{"compound": "V4WRu", "space_group": "Cmmm, no. 65", "system": "-3% biaxial strain in the (001) plane", "method": "PET-MAD-S 1.6 (machine-learned potential)", "remark": "without LO-TO splitting", "highest phonon wavenumber at q = 0 (without LO–TO splitting) [cm-1]": 345}
{"compound": "Pt2TeSSe2", "space_group": "C2/m", "method": "r2SCAN+D3(BJ)", "enthalpy of formation [eV per atom]": -0.42}